Computed values

TASK predicts that N_O-H complex near the a-HfO$_{2}$/a-In$_{2}$O$_{3}$ interface (at a depth of 5.5 Å in amorphous In$_{2}$O$_{3}$ from interface 1) (remark: one site in one model; a metastable level in HSE06; the glass itself may hold the carrier; the passivant doesn't stay bonded at the defect; its depth differs with its charge; the same calculation in HSE06 missed its lab check) has a (+1/0) charge transition level above the VBM of amorphous In$_{2}$O$_{3}$ of 0.58 eV.